Simulation summary

An H on metal at an O vacancy holding one H (charge -1; with two electrons trapped on metals) in amorphous Ga-Zn oxide (Ga:Zn = 5:1) was studied in DFT (r2SCAN) (remark: such values missed their lab check, which had only other elements; a learned potential made the glass; some sites include a lasting rearrangement of the glass), where its mean magnitude of the ²H quadrupolar coupling constant C_Q over 27 sites equals 0.076 MHz, its min abs(C_Q) for ²H over 27 sites equals 0.037 MHz, its largest absolute ²H quadrupole coupling constant C_Q among 27 sites equals 0.109 MHz, its variability (1 SD) in the magnitude of the ²H QCC (C_Q) across 27 sites equals 0.018 MHz, its mean abs(C_Q) of ²H over 8 sites coordinated by 1 Ga equals 0.074 MHz and its mean abs(C_Q) of ²H over 10 sites coordinated by 2 Ga equals 0.085 MHz.

An H on metal at an O vacancy holding two H (charge +2) in Ga2O3 in the amorphous state was studied in DFT (r2SCAN) (remark: such values missed their lab check, which had only other elements; a learned potential made the glass), where its mean magnitude of the ²H quadrupolar coupling constant C_Q over 8 sites equals 0.073 MHz, its min abs(C_Q) for ²H over 8 sites equals 0.058 MHz, its largest absolute ²H quadrupole coupling constant C_Q among 8 sites equals 0.098 MHz and its variability (1 SD) in the magnitude of the ²H QCC (C_Q) across 8 sites equals 0.015 MHz.

Within HSE06 on r2SCAN geometries, a hydroxyl's H at interstitial H (charge +1) in amorphous oxide of In and Zn in the atomic ratio 1:3 (remark: such values missed their lab check, which had only other elements; a learned potential made the glass; some sites include a lasting rearrangement of the glass) is found to have an absolute ²H quadrupole coupling constant C_Q, averaged over the 8 sites where the attached O is coordinated by 1 In and 2 Zn of 0.238 MHz and a ²H NQCC magnitude abs(C_Q), averaged over the 12 sites where its O is bonded to 3 Zn of 0.219 MHz.

A hydroxyl's H at interstitial H (charge -1; with two electrons trapped on metals) in amorphous In-Ga oxide (In:Ga = 1:1) was studied in LAK on r2SCAN geometries (remark: such values missed their lab check, which had only other elements; a learned potential made the glass; some sites may ionize in a larger cell; some sites aren't minima in HSE06; most sites include a lasting rearrangement of the glass; most sites are probably less stable than at charge +1), where its mean magnitude of the ²H quadrupolar coupling constant C_Q over 32 sites equals 0.226 MHz, its min abs(C_Q) for ²H over 32 sites equals 0.140 MHz, its largest absolute ²H quadrupole coupling constant C_Q among 32 sites equals 0.291 MHz, its variability (1 SD) in the magnitude of the ²H QCC (C_Q) across 32 sites equals 0.046 MHz, its ²H NQCC magnitude abs(C_Q), averaged over the 3 sites where its O is bonded to 2 Ga equals 0.187 MHz and its absolute ²H quadrupole coupling constant C_Q, averaged over the 9 sites where the attached O is coordinated by 2 In and 1 Ga equals 0.239 MHz.

An H on metal at interstitial H (charge -1) in amorphous In-Ga-Zn oxide (In:Ga:Zn = 2:3:1) was studied in HSE06 on r2SCAN geometries (remark: such values missed their lab check, which had only other elements; a learned potential made the glass; some sites aren't minima in HSE06; some sites include a lasting rearrangement of the glass; most sites probably have a lower form), where its mean abs(C_Q) of ²H over 6 sites coordinated by 2 In equals 0.057 MHz and its site-averaged ²H quadrupolar coupling magnitude abs(C_Q) over 9 sites bonded to 1 In and 1 Ga equals 0.064 MHz.

Within HSE06 on r2SCAN geometries, an H on metal at an O vacancy holding one H (charge +1) in amorphous oxide of In and Zn in the atomic ratio 2:1 (remark: such values missed their lab check, which had only other elements; a learned potential made the glass; some sites aren't minima in HSE06; some sites include a lasting rearrangement of the glass) is found to have a site-averaged ²H quadrupolar coupling magnitude abs(C_Q) over 5 sites bonded to 1 In and 1 Zn of 0.062 MHz.

Within HSE06 on r2SCAN geometries, an H on metal at an O vacancy holding one H (charge -1; with two electrons trapped on metals) in a-In–Ga–Zn–O with cation ratio In:Ga:Zn = 4:2:3 (remark: such values missed their lab check, which had only other elements; a learned potential made the glass; most sites may ionize in a larger cell; some sites include a lasting rearrangement of the glass; most sites are probably less stable than at charge +1) is found to have a site-averaged ²H quadrupolar coupling magnitude abs(C_Q) over 3 sites bonded to 1 In and 1 Zn of 0.066 MHz.

Within HSE06 on r2SCAN geometries, an H on metal at an O vacancy holding two H (charge 0) in amorphous In-Ga-Zn oxide (In:Ga:Zn = 2:1:3) (remark: such values missed their lab check, which had only other elements; a learned potential made the glass) is found to have a mean abs(C_Q) of ²H over 4 sites coordinated by 2 Zn of 0.067 MHz.